Ru<sub>6</sub>TiSc<sub>5</sub> [Cmmm, #65], neutral ruthenium-on-scandium antisite defect (site 3 of 3), 36-atom supercell
functional: HSE06
mean density of states in a window of roughly ±0.4 eV centred on E<sub>F</sub>: 0.439 states/eV per atom

Sr2MgPd3Ge4 [C222], Ba substituting for Sr, 1 in 6
functional: PBEsol
mean density of states in a window of roughly ±0.4 eV centred on E<sub>F</sub>: 0.487 states/eV per atom